First-principles data

Compound  Symmetry  Functional  Remark  Directional harmonic mean hole mass ⟨1/m<sub>h</sub>*⟩⁻¹ [m0]
HgF2  Fm-3m  PBEsol+D3(BJ)  -  2.333
cristobalite-type boron arsenate  I-4  PBE  doubtful  3.982